Simulation summary

| Formula | Space group | Case | Method | Remark | Result |
|---|---|---|---|---|---|
| Y2Pt3CuGe4 (yttrium platinum copper germanide) | C222, #21 | - | r2SCAN meta-GGA | - | lattice constant a 5.946 Å; lattice constant b 5.952 Å; lattice constant c 10.24 Å |
| AgCuS (silver copper sulfide) | Pnma, #62 | (100) face, 11.9 Å film | sX-LDA | - | electron affinity 3.16 eV |
| Sc2ZrN3 (scandium zirconium nitride) | P-3m1, #164 | - | HSE06 hybrid DFT | - | density of states within about 0.2 eV of the Fermi level 0.139 states/eV per atom |
| intermetallic SrMgHg2Al2 | C2/m, #12 | - | MS0 | - | density of states within about 0.4 eV of the Fermi level 0.379 states/eV per atom |
| BaCaZnSe3 (barium calcium zinc selenide) | Cmcm, #63 | neutral Ca monovacancy, 36-atom cell | DFT-LDA | doubtful: the moment doesn't fit the electron count, so bands are partly filled on this k-mesh | net spin moment of the cell 1 μB; largest spin moment on one atom 0.167 μB |
| (11-20) Pb2SSe2Sn surface | P-3m1, #164 | 8.5 Å film | r2SCAN+rVV10 | - | calculated smallest direct gap 1.218 eV |
| SeTeTlY | P-6m2, #187 | - | GGA-PBEsol | - | bulk modulus 40 GPa |
| Mg3Pt12Ge | P4/mmm | - | SG4 | - | density of states within about 0.4 eV of the Fermi level 0.693 states/eV per atom |